Computed values

Mn4MoTi in #216, neutral Mn on the Ti site (Mn(Ti)), periodic cell with 24 atoms by r2SCAN => mean radial shift ⟨Δr⟩ of the defect's first neighbours (negative if inward) -0.017 angstrom, max. displacement of host atoms 0.040 angstrom
Zn2CdMg2O5 in #166, neutral Cd on the Mg site (Cd(Mg)), periodic cell with 40 atoms by r2SCAN => mean radial shift ⟨Δr⟩ of the defect's first neighbours (negative if inward) 0.118 angstrom, max. displacement of host atoms 0.122 angstrom
Ga2In4As3Sb3 in #6, neutral Ga on the As site (Ga(As)) (site 2 of 3), periodic cell with 24 atoms by PBEsol => mean radial shift ⟨Δr⟩ of the defect's first neighbours (negative if inward) -0.055 angstrom, max. displacement of host atoms 0.282 angstrom
CrZrB in #129, neutral Cr vacancy (V(Cr)), periodic cell with 24 atoms by r2SCAN => mean radial shift ⟨Δr⟩ of the defect's first neighbours (negative if inward) 0.003 angstrom, max. displacement of host atoms 0.109 angstrom